Crystal  Space group  Functional  Average Bader charge of Zr [e]  Average Bader charge of Ta [e]  Average Bader charge of Te [e]
ZrTa2Te6  C2/m  r²SCAN+rVV10  1.67  1.34  -0.72